baddeleyite-type hafnium dioxide by PBE → relative total energy (Pca21 phase taken as zero) -28.09 meV/atom